Calculated properties

r2SCAN run on rutile (titanium(IV) oxide), technetium dopant on a titanium site (TcTi), spin-polarized, total moment 3 μB at charge state 0 and 2 μB at charge state -1 (remark: one charge would lose its carrier to a band; depends on the cell's size; from an extrapolated curve; such barriers missed their lab check, and real ones can be far lower) finished: electron capture barrier Eb (classical, CCD, initial charge state q = 0) = 0.16 eV, Marcus barrier for electron capture in charge state 0 = 0.17 eV
r²SCAN ΔSCF on r²SCAN+rVV10 geometries run on hydroxylated α-cristobalite SiO2(101) (single silanols, 4.9 OH/nm²), O atom (in C5H5O3Ru; bonded to 2 O) of the adsorbed product of the step O-Ru(C5H5)* + O3 → O-Ru(C5H5O3)* (earlier: RuCp2 binds at O-H and loses Cp as CpH), surface concentration Γ = 0.61 nm⁻² (remark: not checked against measurements; the product may have lower forms) finished: initial-state part of the O 1s shift (relative to O bonded to 2 O in gaseous O3) = -4.76 eV
r²SCAN-D4/SMD//B3LYP-D4 with no outer waters and a literature proton hydration energy run on aqueous reduction reaction [Cu(C9H6NO)(H2O)4]⁺ + e⁻ ⟶ [Cu(C9H6NO)(H2O)] + 3 H2O, ligand, in any protonation state: 8-hydroxyquinolinate (remark: the same calculation in ωB97M-V/SMD missed its lab check; the method's mean absolute error on like measurements is 0.26 V) finished: standard electrode potential vs SHE = -0.13 V
r2SCAN run on amorphous In-Zn-O with In:Zn = 1:5, O atom (bonded to 4 Zn; 3.00 Å from the defect) at an O vacancy holding one H (charge +1; as H on metal; the missing O was bonded to 4 Zn; nearest metals Zn at 1.9 Å, Zn at 1.9 Å, Zn at 2.1 Å, Zn at 2.6 Å and Zn at 3.2 Å) (remark: such values missed their lab check; a learned potential made the glass) finished: C_Q(¹⁷O) = 1.65 MHz, electric-field-gradient (EFG) asymmetry η = 0.40
r2SCAN run on amorphous In-Zn-O with In:Zn = 1:2, O atom (bonded to 2 In and 2 Zn; 2.42 Å from the defect) at interstitial H (charge -1; as H on metal; nearest metals Zn at 1.7 Å, Zn at 1.8 Å, In at 2.9 Å, Zn at 3.0 Å and Zn at 3.2 Å) (remark: not checked against measurements; a learned potential made the glass; usually not the lowest form at this charge; without the cell's charged background, about 0.2 eV higher per unit of positive charge; with the core hole its sign may differ) finished: O 1s binding energy shift without final-state effects, relative to the O average in the defect-free film = 0.20 eV, initial-state contribution to the O 1s binding energy shift, referenced to the same atom with no defect present = -0.42 eV
r2SCAN run on diffusion of the pair of substitutional S and a vacancy on Al sites along the (101)[010] symmetric tilt grain boundary in θ-CuAl2 (remark: not checked against measurements; a path might leave an antisite behind; a lower structure of the clean boundary exists) finished: migration energy along [010] = 1.15 eV, migration energy along [-101] = 1.15 eV, minimum migration barrier over directions, relative to the bulk value = 0.25 eV, migration barrier in the easiest direction minus the bulk's, plus the segregation energy = -0.28 eV
RPBE on rescaled r²SCAN geometries run on ditantalum silicide (space group I4/mcm), isolated [100] nanowire with a diameter of 0.83 nm, made, wire stoichiometry Ta14Si7, 21 atoms in the 1D unit cell (remark: functionals differ widely on its moments) finished: Fermi-level DOS per atom = 0.475 states/(eV atom)
optB88-vdW//rev-vdW-DF2 run on H2O2(ads) → OOH(ads) + H(ads) on Mo(110) at a CH2CHCHCH2 precoverage of 1.8 nm⁻², cell cross-section 1.12 nm^2 (remark: the same calculation in rev-vdW-DF2 missed its lab check on clean surfaces' barriers; the layer has a lower arrangement that the search missed; only an estimate, as no saddle converged; a reactant or product has no intact minimum) finished: apparent activation energy relative to the gas-phase reactant = -0.52 eV
PBEsol on HSE06 geometries run on indium gallium zinc oxide (space group P2/m), tungsten–vacancy defect pair (WIn–VGa), Ga and Zn ordered in rows, charge -1, spin 1/2, on the In site with 6 O at a mean 2.19 Å, about C1 symmetry, nucleus: In with 6 O at 2.12 to 2.26 Å, 3.34 Å from the atom with the most spin (remark: sensitive to the k-mesh) finished: CQ(¹¹⁵In) = 207 MHz, site spin magnetisation (Voronoi-cell integration) = 0.023 electrons
RPBE//rev-vdW-DF2 run on decomposition of surface-bound HCHO to surface-bound CH2 and O on Ru(0001) with 5.9 coadsorbed Cl atoms per nm², cell cross-section 1.02 nm^2 (remark: any barrier to entering the layer is left out) finished: apparent activation energy relative to the gas-phase reactant = 1.09 eV
r²SCAN + T-matrix and Boltzmann transport run on zinc monoxide, sodium in an interstitial position (Na_{i}), direction-averaged, q = +1, n_def = 1e20 cm⁻³, carrier-phonon scattering not included (remark: this method missed its lab check on dopants that give free carriers; the defect's scattering is probably a little low) finished: κ_lat at 300 K with defect-induced IFC changes alone (defect mass set to zero) = 33.8 W/(m K)
r²SCAN on HSE06 geometries run on elemental silicon, gold–indium defect pair (AuSi–InSi), charge -1, spin 1/2, about Cs symmetry, nucleus: Au with 3 Si at 2.35 to 2.39 Å and 1 In at 2.74 Å, part of the defect, 2.38 Å from the atom with the most spin (remark: transition-metal guests' couplings missed their lab check; the orbital term is left out, and may be large) finished: ¹⁹⁷Au Fermi contact term a_iso = -36.1 MHz, gold-197 anisotropic hf parameter b (A∥ = a + 2b) = 17.9 MHz
r²SCAN+rVV10 run on isolated Y adatom on the bare GaN(10-10) surface (remark: this method missed its lab check on metal adatoms; one such structure, met by chance) finished: adsorption energy from the isolated gas-phase atom, surface-incorporated or rearranged configuration = -6.552 eV
PBEsol on HSE06 geometries run on 4H-carborundum, sulfur–titanium defect pair (SC–TiSi), 4H polytype, charge 0, spin 1, on the quasi-cubic site of C and the quasi-cubic site of Si, about C3v symmetry, nucleus: Si with 4 C at 1.81 to 1.91 Å, 3.17 Å from the atom with the most spin, mean of 6 alike (remark: the isotropic part lacks core polarization) finished: isotropic hyperfine interaction with the ²⁹Si nucleus = -6.36 MHz, ²⁹Si anisotropic hyperfine parameter b (with A∥ = a + 2b) = -0.38 MHz
HISS run on alpha-Al2O3 (space group R-3c), Ta on Al's site, net spin 1 μB at charge -3 and 0 μB at charge -4, in a metastable form at charge -4 (remark: one charge is never the lowest (negative U); such barriers missed their lab check, and real ones can be far lower) finished: electron capture barrier Eb (classical, CCD, initial charge state q = -3) = 0.10 eV, Marcus barrier for electron capture in charge state -3 = 0.10 eV
optB88-vdW//rev-vdW-DF2 run on Ir(Me-amd)(CO)2(ads) → Ir(CH3NC(CH3)NCH2)(CO)2(ads) + H(ads) on the Ir(111) surface precovered with 23.6 B atoms per nm², 1.61 nm² cell, Me-amd: N,N'-dimethylacetamidinate (remark: this method puts whole depositions too far uphill; the surface itself rearranges; the layer rearranges into a higher form than its reference, and a lower one may exist; the search may have missed a lower arrangement of the layer) finished: reaction energy with each species adsorbed separately = -2.29 eV
RPBE run on dangling bond of N3≡Si• type near the Si3N4 interface with both polar faces of GaN, 1.0 Å into the amorphous Si3N4 from interface 2, the N face, (000-1), of GaN against Si3N4, total charge 0, reaction: Si• + HF → Si-F + H (remark: one path at one site in one model; not checked against measurements) finished: ΔE of reaction, isolated reactants to isolated products = -0.23 eV
TASK run on interstitial In near the a-HfO2/a-InGaZn4O7 interface, 1.6 Å into the amorphous InGaZn4O7 from interface 1, bonded to 5 O at charge +3 (remark: one site in one model; shallow levels aren't counted; includes a wider rearrangement of the stack) finished: only stable charge state within the gap of amorphous InGaZn4O7 = 3 e
collision-limit rate theory on PBE0-D3(BJ)//ωB97X-D3(BJ) run on the gas-phase ligand exchange ZrF4 + GeH4 → ZrHF3 + GeH3F (remark: not checked against measurements; no saddle was found, and the real rate may be far lower) finished: log10 of an upper limit on the rate constant (cm³ molecule⁻¹ s⁻¹) at 100 °C in the high-pressure limit = -31.7, log10 of an upper limit on the rate constant (cm³ molecule⁻¹ s⁻¹) at 200 °C in the high-pressure limit = -26.7, log10 of an upper limit on the rate constant (cm³ molecule⁻¹ s⁻¹) at 300 °C in the high-pressure limit = -23.4, log10 of an upper limit on the rate constant (cm³ molecule⁻¹ s⁻¹) at 400 °C in the high-pressure limit = -21.1
r²SCAN+rVV10 run on tetragonal P42/nmc ZrO2 with Ge and Ce substituting 6.25% and 6.25% of the cations, respectively, fully relaxed Zr28Ge2Ce2O64 supercell, one special quasi-random structure finished: mean Born dynamical charge of Ge = 3.81 e, mean Born dynamical charge of Zr = 5.46 e, mean Born dynamical charge of Ce = 5.44 e, mean Born dynamical charge of O = -2.68 e
r²SCAN on HSE06 geometries run on hafnium zirconate (space group Pc), manganese dopant on a hafnium site (MnHf), polar orthorhombic phase, Hf and Zr in alternate (001) planes, charge -2, spin 5/2, about C1 symmetry, nucleus: Hf with 7 O at 2.05 to 2.28 Å, 3.69 Å from the atom with the most spin finished: site spin magnetisation (Voronoi-cell integration) = 0.007 electrons
RPBE//rev-vdW-DF2 run on atomic H adsorbed on Al-terminated RuAl(100) precovered with 13.0 H per nm², 1.07 nm² cell (remark: the same calculation in rev-vdW-DF2 missed its lab check on clean surfaces) finished: E_f [reference species: H2(g)] = -0.23 eV, E_ads − E_ads(clean surface), positive if weaker = -0.06 eV
PBEsol run on platinum (space group Fm-3m), substitutional Co on the Pt site at the 1/2⟨110⟩ 60° dislocation, dislocation with b = 1/2⟨110⟩ lying along ⟨110⟩ in the (111) slip plane, defect–image distance 8.3 Å along the line finished: Co nearest-neighbour distance in bulk = 2.72 angstrom, Löwdin charge of Co in the bulk = 0.50 e, Hirshfeld-projected atomic moment of cobalt at a bulk site, away from the dislocation = 2.07 μ_B
PBEsol ΔSCF on HSE06 geometries run on SiO2/4H-SiC structure with polar interfaces, Si atom (bonded to 4 O at 1.56 to 1.81 Å; 3.0 Å from the defect's centre; 4.8 Å into the amorphous SiO2 from the interface at the C face (000-1) of 4H-SiC) at an O vacancy (charge +2; 2.5 Å into the amorphous SiO2 from the interface at the C face (000-1) of 4H-SiC) in a stack (remark: atoms' shifts narrowly missed their lab check; one small model of the interface; atoms move off their sites; a final state kept from drawing electrons into an empty level; the frozen core made Si's shifts 12% too large in test molecules; not converged with the cell's size) finished: Si 2p BE shift vs. the same atom without the defect = 1.97 eV, Si 2p core-level shift in the initial-state approximation, with respect to the same atom in the absence of the defect = 1.93 eV
TASK run on Ga vacancy near the HfO2/GaN(0001) interface, 4.2 Å inside GaN from its N-polar (000-1) interface with HfO2 (interface 2), bonded to 4 N (remark: one site in one model; the same calculation in HSE06 missed its lab check) finished: Et − Ev (-1/-2), GaN = 1.10 eV, Et − Ev (-2/-3), GaN = 1.50 eV
r2SCAN run on hafnium(IV) oxide (space group Pca2_1), hydrogen–oxygen defect pair (H_{i}–O_{i}), charge -3, C1 symmetry, local vibrational mode: the 3rd highest of 4 finished: mode frequency (harmonic) = 1005 1/cm, harmonic vibrational frequency (96-site supercell, single k-point) = 1013 1/cm, ω_harm (¹⁶O→¹⁸O at defect O) = 1003 1/cm
rev-vdW-DF2//r²SCAN+rVV10 run on six-coordinate site of α-AlF3(01-12), reaction AlH2* + F* + H2(g) → AlH3* + HF(g) at a top Al atom (originally bonded to 6 F), 1.92 nm^2 surface supercell (remark: not checked against measurements) finished: reaction energy of ligand uptake = 2.11 eV
transition-state theory on r²SCAN+rVV10 run on glassy As2Se3, one HF molecule, one amorphous cell, at the diffusion path's bottleneck, nearest atom 2.24 Å from its center in the gas-free matrix, minimum penetrant–matrix distance H–Se 2.04 Å (remark: not checked against measurements; a learned potential made the glass; may hold only below about 10^3 Pa; a lower path may be missing; uncertain by an order of magnitude or more; a real film may be far more permeable) finished: decadic logarithm of the gas permeability coefficient in mol·m⁻¹·s⁻¹·Pa⁻¹ for that cell at infinite dilution and 25 °C = -20.2
ωB97M-V/SMD//B3LYP-D4 with 12 explicit outer waters run on [Mn(C2H3N3)2(H2O)4]²⁺ complex in water, octahedral, sextet, ligand bound by 2 ring N, protonated at ring N ×2; ligand, in any protonation state: 1,2,4-triazole finished: summed IAO partial charge of the outer waters = 0.46 e
HSE06 run on interstitial H at the interfaces of Si3N4 on both polar surfaces of Al0.25Ga0.75N, in amorphous Si3N4, 5.7 Å from interface 2 with N-face Al0.25Ga0.75N(000-1), bonded to 1 N in charge state +1 and to 1 Si in charge state -1 (remark: one site in one model) finished: total spin moment in charge state +1 = 0.00 μ_B, shortest bond length of the H atom, to N, charge state +1 = 1.020 angstrom, intrinsic atomic orbital (IAO) partial charge of H in charge state +1 = 0.31 e
harmonic transition-state theory on optB88-vdW//rev-vdW-DF2 run on decomposition of SiH3CH3* to CH3* + SiH3* on t-WSi2(112) with Si termination and a precoverage of 6.4 Br/nm², cell cross-section 1.24 nm^2 (remark: the same calculation in rev-vdW-DF2 missed its lab check on clean surfaces' barriers; the layer has a lower arrangement that the search missed; the surface itself rearranges; the layer rearranges into a higher form than its reference, and a lower one may exist; only an estimate, as no saddle converged) finished: log10(reaction probability per collision from the gas) at 300 °C, site blocking by the layer ignored = -22.3
r2SCAN run on a-InGaZnO (In:Ga:Zn = 3:1:2), O atom (bonded to 2 In and 2 Zn; 3.90 Å from the defect) at interstitial H (charge -1; as H on metal; nearest metals In at 1.8 Å, Zn at 2.0 Å, Ga at 2.7 Å, In at 2.8 Å and Zn at 2.9 Å) (remark: such values missed their lab check; a learned potential made the glass; usually not the lowest form at this charge; includes a lasting rearrangement of the glass) finished: C_Q(¹⁷O) = -3.82 MHz, electric-field-gradient (EFG) asymmetry η = 0.67